Simulation summary

r²SCAN run on SrCu4In (F-43m) finished: EPC constant λ = 0.350, 300 K electron mean free path = 7.895 nm
PBEsol run on AgInGa (Ima2, No. 46), in the AgInSn lattice finished: EPC constant λ = 1.609, 300 K electron mean free path = 3.200 nm
PBEsol run on PdZn (P2_13, No. 198) finished: EPC constant λ = 0.369, 300 K electron mean free path = 8.243 nm
r²SCAN run on MgPtPdSn (F-43m), on the lattice of MgPtPdAl finished: EPC constant λ = 0.445, 300 K electron mean free path = 14.67 nm
r²SCAN run on Ti2VSi6 (C222, No. 21) finished: EPC constant λ = 0.247, 300 K electron mean free path = 13.75 nm
PBEsol run on LaZn4In (Cmmm, No. 65), in the LaCu4In lattice finished: EPC constant λ = 0.242, 300 K electron mean free path = 14.33 nm
r²SCAN run on WRu2VC4 (Pmm2, No. 25) finished: EPC constant λ = 0.149, 300 K electron mean free path = 17.39 nm
PBEsol run on W2Mo2Ru3Pt (Cmm2, No. 35) finished: EPC constant λ = 0.950, 300 K electron mean free path = 2.742 nm